Simulation summary

loss of one O atom from adsorbed MoO₂Br₂ to the Mo(321) surface, leaving MoOBr₂* and O*, at a NH precoverage of 12.6 per nm², 1.11 nm² cell | optB88-vdW//rev-vdW-DF2 (remark: the same calculation in rev-vdW-DF2 missed its lab check on clean surfaces' barriers; it may split as it lands; a ligand has nearly left the adsorbed molecule; the barrier may be far too high, as the top wasn't joined to the reactant; no saddle, as the path falls straight to the products) | barrier along the proposed path, relative to the adsorbed reactant 0.60 eV
RuF₅* → RuF₄* + F* on Ru/Si-terminated RuSi(110) (CsCl-type) with 4.1 I per nm² already adsorbed, 0.97 nm² cell | RPBE//rev-vdW-DF2 (remark: the surface itself rearranges; an adsorbed state may be short-lived; it may split as it lands; the layer rearranges into a higher form than its reference, and a lower one may exist; no saddle, as the path falls straight to the products) | barrier along the proposed path, relative to the adsorbed reactant 0.10 eV
splitting of adsorbed WO₂ into adsorbed WO and one O adatom on the Si-terminated (112) face of tetragonal WSi₂ precovered with oxygen at an areal density of 12.1 atoms/nm², 1.24 nm² cell | RPBE//rev-vdW-DF2 (remark: the surface itself rearranges; the layer rearranges into a higher form than its reference, and a lower one may exist; an adsorbed state may be short-lived; may include a further rebuilding of the surface; no saddle, and the path may rise further) | barrier along the proposed path, relative to the adsorbed reactant 2.07 eV